DFT results

* reaction RuCp2* → Ru(Cp)* + (Cp)* on Al-terminated RuAl(100) precovered with 3.1 CH3CH(CH2)CH3 per nm², simulation cell of 1.61 nm² in the surface plane: optB88-vdW//rev-vdW-DF2 (remark: the same calculation in rev-vdW-DF2 missed its lab check on clean surfaces' barriers; DFT didn't follow the whole path) activation barrier relative to the adsorbed reactant 2.75 eV, transition-state energy relative to the gas-phase reactant 1.88 eV
* the reaction HfH(cyclo[CCHCHCHCH])(Cp)* → Hf(cyclo[CCHCHCHCH])(Cp)* + H* on Hf/N-terminated HfN(100): optB88-vdW//rev-vdW-DF2 (remark: the same calculation in rev-vdW-DF2 missed its lab check) activation barrier relative to the adsorbed reactant 1.19 eV
* reaction Rh(MeCp)(chd)* → Rh(MeCp)* + chd* on Rh(211) precovered with 7.3 CO per nm², 1.78 nm² cell, chd: 1,3-cyclohexadiene: RPBE//rev-vdW-DF2 (remark: the saddle has no imaginary mode on a rigid slab; the layer rearranges into a higher form than its reference, and a lower one may exist; the saddle is mainly another motion than the bond's breaking; the reactant is unbound in this method, so this means little) activation barrier relative to the adsorbed reactant 2.55 eV
* the reaction CH3CH(CH3)OH* → CH3CH(CH2)OH* + H* on Ru(0001) precovered with 0.6 cymene per nm², 1.59 nm² cell, cymene: p-cymene: r²SCAN+rVV10//rev-vdW-DF2 (remark: the same calculation in rev-vdW-DF2 missed its lab check on clean surfaces' barriers) activation barrier relative to the adsorbed reactant 0.67 eV
* decomposition of SiH2Cl2* to SiHCl2* and H* on the Sc/Si-terminated (010) surface of ScSi indexed with c < a < b: rev-vdW-DF2 (remark: this method missed its lab check; a much lower path may exist; it probably has a faster way to split; DFT didn't follow the whole path; a reactant or product has no intact minimum) activation barrier relative to the adsorbed reactant 1.63 eV, transition-state energy relative to the gas-phase reactant -0.70 eV
* reaction Ti(N(CH3)2)4* → Ti(CH3NCH2)(N(CH3)2)3* + H* on Si/Ti-terminated Ti5Si3(0001): rev-vdW-DF2 (remark: this method missed its lab check; the program warned about an electronic state) activation barrier relative to the adsorbed reactant 0.59 eV, transition-state energy relative to the gas-phase reactant -2.69 eV
* the reaction CNH2* → CNH* + H* on Al-terminated NiAl(100): RPBE//rev-vdW-DF2 activation barrier relative to the adsorbed reactant 1.01 eV
* SiBrI* dissociation to SiBr* and I* on C54-phase TiSi2(131) with mixed Si/Ti termination (indexed with a < b < c): RPBE//rev-vdW-DF2 (remark: a bond is so stretched that an adsorbate may be little more than its pieces; the saddle has no imaginary mode on a rigid slab; further bonds break past the saddle; the top lies below the separated reactants or products) activation barrier relative to the adsorbed reactant 0.04 eV
* the reaction Si2H6* → SiH3SiH2* + H* on Ni/Si-terminated NiSi(111) precovered with 2.6 PF3 per nm², 1.16 nm² cell: RPBE//rev-vdW-DF2 (remark: the layer rearranges into a higher form than its reference, and a lower one may exist; the reactant is unbound in this method, so this means little) activation barrier relative to the adsorbed reactant 0.84 eV
* reaction TaCp(NH)* → Ta(NH)* + (Cp)* on N-terminated ε-TaN(10-11): RPBE//rev-vdW-DF2 (remark: the saddle has no imaginary mode on a rigid slab; a much lower path may exist) activation barrier relative to the adsorbed reactant 3.07 eV
* the reaction Al(dmap)Cl2* → AlCl2* + dmap* on Al/Cu-terminated η2-CuAl(001) (axes b < c < a), dmap: 1-dimethylamino-2-propoxide: r²SCAN+rVV10//rev-vdW-DF2 (remark: the same calculation in rev-vdW-DF2 missed its lab check; the surface itself rearranges; DFT didn't follow the whole path) activation barrier relative to the adsorbed reactant 1.23 eV, transition-state energy relative to the gas-phase reactant -0.99 eV
* conversion of the ring species cyclo[C(CH2CH3)CH2CH2CH2CH]* to cyclo[C(CH2CH3)CH2CH2CHCH]* with release of H* onto Co/Si-terminated CoSi2(110): rev-vdW-DF2 (remark: this method missed its lab check) activation barrier relative to the adsorbed reactant 0.76 eV, transition-state energy relative to the gas-phase reactant -0.44 eV
* reaction Pt(PF3)2* → Pt(PF3)* + PF3* on Si-terminated PtSi(011) (axes b < a < c) precovered with 10.1 Si per nm², simulation cell of 1.58 nm² in the surface plane: r²SCAN+rVV10//rev-vdW-DF2 (remark: the same calculation in rev-vdW-DF2 missed its lab check on clean surfaces' barriers) activation barrier relative to the adsorbed reactant 0.70 eV, activation barrier for the back reaction starting from separately adsorbed products 0.30 eV
* the reaction AlH(CH3)2I* → AlH(CH3)2* + I* on Al/Cu-terminated θ-CuAl2(101): RPBE//rev-vdW-DF2 (remark: a bond is so stretched that an adsorbate may be little more than its pieces; the barrier may be far too high, as the path may not begin at the reactant's lowest pose) activation barrier relative to the adsorbed reactant 0.35 eV
* I transfer from Al(N(CH3)2)I* to the Al-terminated D023-ZrAl3(110) surface, forming Al(N(CH3)2)* + I*: r²SCAN+rVV10//rev-vdW-DF2 (remark: the same calculation in rev-vdW-DF2 missed its lab check) activation barrier relative to the adsorbed reactant 0.49 eV
* reaction Ir(CH2CHCHCH2)(Cp)* → Ir(CH2CHCCH2)(Cp)* + H* on Ir(211) precovered with 5.5 H per nm², simulation cell of 1.82 nm² in the surface plane: r²SCAN+rVV10//rev-vdW-DF2 (remark: the same calculation in rev-vdW-DF2 missed its lab check on clean surfaces' barriers) activation barrier relative to the adsorbed reactant 0.82 eV, transition-state energy relative to the gas-phase reactant -3.03 eV